Computed values

Mo-decorated Σ5 (210)[001] symmetric tilt GB in face-centred cubic Cu, solute coverage 1.17 atoms/nm² by DFT (PBEsol) (remark: the same calculation in r2SCAN missed its lab check) => segregation energy from its most stable site in bulk Cu (negative if bound) (most stable site) -0.36 eV